Computed values

r2SCAN gives a neutral Sb self-interstitial (Sb(i)) in orthorhombic ordered AlP0.75As0.125Sb0.125 [Amm2] (32-atom cell, chemical potentials of the pure elements) (remark: doubtful: the cell, or its vacuum, may be too small for this result) a formation energy of 4.34 eV.
optB88-vdW predicts that a neutral Br vacancy (VBr) (site 2 of 3) in monoclinic LuLi3Br6 [C2] (30-atom cell, chemical potentials of the pure elements) (remark: doubtful: it includes the strain energy of another functional's geometry) has a formation energy of 4.49 eV.
PBEsol predicts that a neutral Mo vacancy (VMo) in tetragonal CrMoTa4 [P4/mmm] (24-atom cell, chemical potentials of the pure elements) has a formation energy of 2.94 eV.
PET-OMat-S (machine-learned potential) gives a neutral Li interstitial defect (Li(i)) in rhombohedral CrIn2ScS6 [R3] (40-atom cell, chemical potentials of the pure elements) a formation energy of -1.60 eV.
r2SCAN gives a neutral Si self-interstitial (Si(i)) in hexagonal Mg15Si [P-6m2] (silicon-rich, 48 atoms/cell) a formation energy of 0.71 eV.
BLYP predicts that a neutral Zn-on-Cu antisite (4-fold site) in Cu5ZnO8 [F-43m] (28-atom cell, from the pure elements) (remark: doubtful: it includes the strain energy of another functional's geometry) has a formation energy of -1.50 eV.
PBEsol predicts that a neutral Mg vacancy (VMg) in tetragonal Zn2MgS3 [I-4m2] (30-atom cell, chemical potentials of the pure elements) has a formation energy of 5.50 eV.
PET-MAD-S 1.6 (machine-learned potential) predicts that a neutral Pt vacancy (VPt) in trigonal Pt3CaB [P-31m] (30-atom cell, chemical potentials of the pure elements) has a formation energy of 2.30 eV.
r²SCAN+rVV10 predicts that a neutral H interstitial in WC-type ZrSe [P-6m2] (54-atom cell, Se-rich) has a formation energy of -0.29 eV.
LDA gives a neutral H vacancy in Cs2NaScH6 [Fm-3m] (40-atom cell, from the pure elements) (remark: doubtful: it includes the strain energy of another functional's geometry) a formation energy of 1.52 eV.
r²SCAN+D4 predicts that a neutral Cl vacancy (VCl) (site 4 of 6) in triclinic SbBrCl3 [P1] (30-atom cell, chemical potentials of the pure elements) has a formation energy of 1.37 eV.
MACE-MPA-0 (machine-learned potential) gives neutral Y on the Ca site (YCa) in tetragonal Pd5YCaGe2 [P4/mmm] (36-atom cell, chemical potentials of the pure elements) a formation energy of -1.06 eV.
vdW-DF-cx predicts that neutral Y on the Ag site (YAg) in tetragonal AgPd5Y2 [I4/mmm] (32-atom cell, chemical potentials of the pure elements) (remark: doubtful: it includes the strain energy of another functional's geometry) has a formation energy of 0.96 eV.
r²SCAN+rVV10 predicts that a neutral Pt vacancy (VPt) (next to 2 Mg, 8 Pt and 2 Sn) in tetragonal SnPt6Mg [P4/mmm] (32-atom cell, chemical potentials of the pure elements) has a formation energy of 1.44 eV.
AM05 predicts that neutral Ti on the Zr site (TiZr) in orthorhombic ordered Hf0.2Zr0.4Ti0.4N [Immm] (50-atom cell, chemical potentials of the pure elements) (remark: doubtful: it includes the strain energy of another functional's geometry) has a formation energy of 0.22 eV.
r²SCAN+SOC predicts that neutral Ru on the Ir site (RuIr) in orthorhombic AlIrRuMo5 [Pmm2] (32-atom cell, chemical potentials of the pure elements) (remark: doubtful: it includes the strain energy of another functional's geometry) has a formation energy of 0.72 eV.